Simulation summary

Q: What does r2SCAN give for K4ZnSb2 (space group R-3m) (-1% biaxial strain in the (10-10) plane)?
A: The strain component in the direction normal to (10-10) is 0.574 %.

Q: What does HSE06 give for AlFe$_4$VSi$_2$ (space group No. 166) ((10-10) plane strained biaxially by -1.5%)?
A: The strain component in the direction normal to (10-10) is 0.849 %.

Q: What does r2SCAN give for InGaN2 (space group R-3m) (+0.8% biaxial strain in the (10-10) plane)?
A: The strain component in the direction normal to (10-10) is -0.608 %.

Q: What does HSE06 give for Pb4SnSTe4 (space group R-3m) (-1% biaxial strain in the (10-10) plane)?
A: The strain component in the direction normal to (10-10) is 0.894 %.

Q: What does r2SCAN give for Zn$_5$S$_3$SeTe (space group No. 160) ((10-10) plane strained biaxially by -1.5%)?
A: The strain component in the direction normal to (10-10) is 1.201 %.